Computed values

Calculations on WGeP (space group #12) with r²SCAN yield a B_0 of 182 GPa.

Calculations on iron sesquioxide (space group #15) with HSE06+D3 yield a formation energy from the elements of -1.76 eV atom⁻¹. Measurements on Fe2O3 (haematite, R-3c) find a formation enthalpy of -824.2 kJ/mol (298.15 K).